Simulation summary

yttrium antimonide [F-43m], substitutional zirconium on the yttrium site, on 1 of 16 sublattice sites; SevenNet-l3i5 (machine-learned potential); substitution energy 0.7 eV
BN [F-43m], As substituting for N, 1 in 27; SevenNet-l3i5 (machine-learned potential); substitution energy 8.9 eV
ordered ScGa₀.₅Al₀.₅O₃ [R3], substitutional silicon on the gallium site, on 1 of 4 sublattice sites; r2SCAN+D3(BJ)-ATM (remark: doubtful: it includes the strain energy of another functional's geometry); substitution energy 0.6 eV
NbMoCo₄ [F-43m], substitutional zirconium on the niobium site, on 1 of 4 sublattice sites; GGA-PBEsol; substitution energy -0.3 eV
coesite (silica) [C2/c], substitutional boron on the silicon site (site 2 of 2), on 1 of 8 sublattice sites; PBEsol+D3(BJ) (remark: doubtful: it includes the strain energy of another functional's geometry); substitution energy 3.6 eV
PbCdSSe [P3m1], substitutional bismuth on the cadmium site, on 1 of 9 sublattice sites; DFT-LDA (remark: doubtful: it includes the strain energy of another functional's geometry); substitution energy 0.8 eV
CuAgGa₂Se₄ [I-4], substitutional palladium on the copper site, on 1 of 4 sublattice sites; r2SCAN meta-GGA; substitution energy 0.9 eV
KHgAs [P6₃/mmc], substitutional gallium on the mercury site, on 1 of 8 sublattice sites; MACE-MPA-0 (machine-learned potential); substitution energy 0.1 eV
In₂GaAs₃ [P3m1], substitutional tin on the indium site (site 1 of 2), on 1 of 8 sublattice sites; PET-OMat-S (machine-learned potential); substitution energy 0.4 eV
ordered In₀.₅Ga₀.₂₅Al₀.₂₅N [P3m1], substitutional cadmium on the aluminum site, on 1 of 4 sublattice sites; GGA-PBEsol; substitution energy 4.7 eV
Si7C [P-43m], P substituting for Si (next to 1 C), 1 in 28; PBE+D3(BJ) (remark: doubtful: it includes the strain energy of another functional's geometry); substitution energy 0.2 eV
InCu₃O₂ [R-3m], substitutional lead on the indium site, on 1 of 4 sublattice sites; GGA-PBE; substitution energy 0.4 eV
ordered CoGe₀.₂₅Si₀.₇₅ [R3], substitutional aluminum on the cobalt site (next to 6 Co, 1 Ge and 6 Si), on 1 of 16 sublattice sites; GGA-PBEsol; substitution energy 2.2 eV
AuAg₉InSn [Pm], substitutional lithium on the silver site (next to 8 Ag, 2 Au and 2 Sn), on 1 of 18 sublattice sites; MACE-MPA-0 (machine-learned potential) (remark: doubtful); substitution energy -0.8 eV
rocksalt lithium bromide [Fm-3m], substitutional sulfur on the bromine site, on 1 of 16 sublattice sites; GGA-PBEsol; substitution energy 3.0 eV
NiSiAs [F-43m], substitutional gallium on the silicon site, on 1 of 8 sublattice sites; PET-OMat-S (machine-learned potential); substitution energy -0.5 eV
FePtNi6 [P4/mmm], Ir substituting for Pt, 1 in 4; PET-OMat-S (machine-learned potential); substitution energy 0.5 eV
ordered CuIn₀.₅Al₀.₅S₂ [I-4], substitutional cobalt on the copper site (site 1 of 2), on 1 of 8 sublattice sites; GGA-PBE; substitution energy 1.1 eV
δ-molybdenum mononitride [P6₃mc], substitutional titanium on the molybdenum site (site 1 of 2), on 1 of 16 sublattice sites; GGA-PBE (remark: doubtful: it includes the strain energy of another functional's geometry); substitution energy -2.3 eV
ordered Zr₀.₅Ti₀.₅PtSi [Pmn2₁], substitutional germanium on the silicon site (next to 4 Pt, 3 Ti and 2 Zr), on 1 of 8 sublattice sites; GGA-PBE (remark: doubtful: it includes the strain energy of another functional's geometry); substitution energy 0.7 eV
MoB2 [P63/mmc], C substituting for B (site 2 of 3), 1 in 32; GGA-PBE; substitution energy 2.4 eV
ordered Ta₀.₅Nb₀.₅N [P-6], substitutional zirconium on the tantalum site (3-fold site), on 1 of 9 sublattice sites; GGA-PBE; substitution energy -0.8 eV
ScAlIn2O6 [R3], Y substituting for Al, 1 in 4; GGA-PBEsol; substitution energy -0.9 eV
Cu₆As₂P₃Br₃ [R3], substitutional lead on the arsenic site (site 1 of 2), on 1 of 4 sublattice sites; GGA-PBE; substitution energy -0.1 eV